alpha-GeTe (space group No. 160), vanadium incorporated on the Ge sublattice, dopant-favourable growth limit, (Δμ_V, Δμ_Ge) = (-1.49, 0) eV with respect to the elements by r2SCAN+rVV10 with HSE06 band edges (remark: not checked against measurements) -> E_f(q = 0, EF = E_VBM) 0.77 eV, ΔHf (EF = E_VBM + Eg/2) 0.77 eV
zinc-blende InAs (space group F-43m), Y on In's site, in the growth that favours it most, with chemical potentials relative to the elements of -3.67 eV for Y and -0.72 eV for In by r2SCAN+rVV10 with HSE06 band edges (remark: not checked against measurements) -> E_f(q = 0, EF = E_VBM) 1.70 eV, ΔHf (EF = E_VBM + Eg/2) 1.70 eV
zinc blende InP (space group No. 216), Sn_P, dopant-favourable growth limit, (Δμ_Sn, Δμ_P) = (0, -0.71) eV with respect to the elements by r2SCAN+rVV10 with HSE06 band edges (remark: not checked against measurements) -> E_f(q = +1, EF = E_VBM) 1.18 eV, E_f(q = -1, EF = E_VBM) 2.07 eV, ΔHf (EF = E_VBM + Eg/2) 1.36 eV
tungstenite (WS2) (space group No. 194), Ba_W, dopant-favourable growth limit, (Δμ_Ba, Δμ_W) = (-4.69, -2.36) eV with respect to the elements by r2SCAN+rVV10 with HSE06 band edges (remark: not converged with the cell's size; not checked against measurements) -> E_f(q = +1, EF = E_VBM) 7.95 eV, E_f(q = 0, EF = E_VBM) 7.99 eV, E_f(q = -1, EF = E_VBM) 8.44 eV, E_f(q = -2, EF = E_VBM) 9.64 eV, ΔHf (EF = E_VBM + Eg/2) 7.65 eV